crystal, symmetry, case, measured, theory, remark, E_vac − E_CBM [eV]
cuprite-type Ag₂O(111) surface, -, 8.1-Å-thick slab, -, HSE06, -, 4.23
Li2ClBr, P3m1, "(11-20) surface, 12.0 Å film", -, PBEsol, -, 1.98
rock-salt PbS(001) surface, Fm-3m, 11.7-Å-thick slab, PbS (Fm-3m): electron affinity = 4.6 eV (300 K), LDA, -, 3.55
Sr2SeS, P4/mmm, "(110) surface, 6.2 Å film", -, PBE, -, 1.94
Sn₂PtS₃Se₃, -, two-dimensional structure, -, PBE, doubtful, 4.64
NaSnN, P63mc, "(11-20) surface, 10.0 Å film", -, r2SCAN+D3(BJ), -, 2.71
KCl, -, "thin film exposing the (001) face, approximately 12 Å thick, with Au on the outermost K sites", -, PBEsol, -, 6.01
zinc-blende SiC(110) surface, -, 7.7 Å layer with hydrogen surface passivation, -, PBEsol, -, 3.18